Ba₂ZnAsBi (P2₁/m), -2% biaxial strain in the (010) plane by DFT (r2SCAN) → volume per atom 35.2 Å3/atom
vanadium manganese silicide V₅MnSi₂ (P4̄m2), -0.75% uniaxial strain along [001] by PET-MAD-S 1.6 (machine-learned potential) → volume per atom 12.4 Å3/atom